r2SCAN+rVV10 run on Ba₃Sn₂P₄ (P2₁/c) finished: rigidity modulus = 26.2 GPa, modulus of elasticity in tension = 65.4 GPa, Poisson's ratio = 0.25, calculated density = 4.65 g/cm3, bulk modulus B = 43.0 GPa, universal elastic anisotropy (AU) = 0.93
r2SCAN run on BaRuIn₄ (Pmma) finished: In 5p electron count per atom (filled states) = 2.1, occupied In 5p band center relative to the Fermi level = -2.66 eV
r2SCAN run on ScPd₁₂In₃ (P4/mmm) finished: unscreened plasma energy of the conduction electrons = 4.11 eV, lowest principal unscreened plasma frequency = 3.23 eV, localized surface plasmon resonance quality factor −ε1/ε2 at 633 nm = 0.03, solar energy absorption of an opaque layer = 38 %, visible light transmission (VLT) through a 10 nm film = 17 %, spectral width of the hyperbolic regime = 0.00 eV
r2SCAN run on Rb₂SrF₄ (Pbca) finished: ⟨V_Bader⟩(Rb) = 27.9 Å3, ⟨V_Bader⟩(Sr) = 16.8 Å3, ⟨V_Bader⟩(F) = 19.3 Å3
r2SCAN run on SrSeF6 (R-3m) finished: electron band mass = 2.20 m₀
r2SCAN run on Sr₆In₃Al (P2₁/m) finished: average net Bader charge per Sr atom = 1.20 e, average net Bader charge per In atom = -1.67 e, average net Bader charge per Al atom = -2.16 e
r2SCAN+U run on Na₂PbUBr₈ (P2/m) finished: dNN(U–Br) = 2.78 Å, dNN(Na–Br) = 2.85 Å, dNN(Pb–Br) = 2.92 Å
r2SCAN shifted to the HSE06 gap run on NaAc4AuO8 (Cmmm) finished: n (E ∥ a, λ = 589 nm) = 2.10, n (E ∥ b, λ = 589 nm) = 1.97, refractive index at 589 nm for light polarized along c = 2.10